We ran PBEsol on a neutral Al vacancy defect (Vac_Al) (site 2 of 2) in rhombohedral Al2GaInO6 (space group #146) (simulation box of 40 atoms) and found that its mean radial shift ⟨Δr⟩ of the defect's first neighbours (negative if inward) is 0.200 angstrom and its max. displacement of host atoms is 0.265 angstrom.
We ran r²SCAN on a neutral Pt vacancy defect (Vac_Pt) (site 1 of 3) in monoclinic Pt3Si4Zr (space group #6) (simulation box of 32 atoms) and found that its mean radial shift ⟨Δr⟩ of the defect's first neighbours (negative if inward) is -0.179 angstrom and its max. displacement of host atoms is 1.482 angstrom.
When a neutral Te vacancy (site 3 of 8) in NbW3Te8 (space group Pm) (24-atom cell) is calculated with r²SCAN+D3(BJ), the mean radial shift ⟨Δr⟩ of the defect's first neighbours (negative if inward) is -0.022 angstrom and the max. displacement of host atoms is 0.220 angstrom.
We ran PBE+D3(BJ) on neutral antisite Se on the Te sublattice (Se_Te) (site 2 of 2) in trigonal In4SSe2Te (space group #156) (simulation box of 48 atoms) and found that its mean radial shift ⟨Δr⟩ of the defect's first neighbours (negative if inward) is -0.081 angstrom and its max. displacement of host atoms is 0.081 angstrom.
When neutral antisite Mn on the Rh sublattice (Mn_Rh) in full-Heusler MnRh2Ti (simulation box of 32 atoms) is calculated with PBEsol, the mean radial shift ⟨Δr⟩ of the defect's first neighbours (negative if inward) is -0.056 angstrom and the max. displacement of host atoms is 0.061 angstrom.
We ran PBEsol on a neutral Si vacancy defect (Vac_Si) in chalcopyrite MgN2Si (space group #122) (simulation box of 32 atoms) and found that its mean radial shift ⟨Δr⟩ of the defect's first neighbours (negative if inward) is 0.333 angstrom and its max. displacement of host atoms is 0.340 angstrom.
We ran PBEsol on neutral antisite Al on the Sb sublattice (Al_Sb) (site 1 of 5) in triclinic AlSb (space group #1) (simulation box of 30 atoms) and found that its mean radial shift ⟨Δr⟩ of the defect's first neighbours (negative if inward) is -0.115 angstrom and its max. displacement of host atoms is 0.269 angstrom.
We ran r²SCAN on a neutral Zn vacancy (site 3 of 5) in CdZn5S3Se3 (space group P3m1) (36-atom cell) and found that its mean radial shift ⟨Δr⟩ of the defect's first neighbours (negative if inward) is 0.059 angstrom and its max. displacement of host atoms is 0.099 angstrom.
We ran PBEsol on a neutral Li vacancy in LiFeAs (space group P4/nmm) (24-atom cell) (remark: doubtful) and found that its mean radial shift ⟨Δr⟩ of the defect's first neighbours (negative if inward) is -0.020 angstrom and its max. displacement of host atoms is 0.057 angstrom.
When a neutral Be vacancy defect (Vac_Be) in orthorhombic BeBr2 (space group #72) (simulation box of 30 atoms) is calculated with r²SCAN+D3(BJ), the mean radial shift ⟨Δr⟩ of the defect's first neighbours (negative if inward) is -0.039 angstrom and the max. displacement of host atoms is 0.366 angstrom.
We ran PBE on a neutral Ni-on-Si antisite (4-fold site) in CoNiSi4 (space group R-3m) (24-atom cell) and found that its mean radial shift ⟨Δr⟩ of the defect's first neighbours (negative if inward) is 0.069 angstrom and its max. displacement of host atoms is 0.071 angstrom.
We ran PBE+D3(BJ) on a neutral Se vacancy defect (Vac_Se) (next to 3 W) in trigonal S5Se3SnTaW2 (space group #156) (simulation box of 48 atoms) and found that its mean radial shift ⟨Δr⟩ of the defect's first neighbours (negative if inward) is -0.038 angstrom and its max. displacement of host atoms is 0.376 angstrom.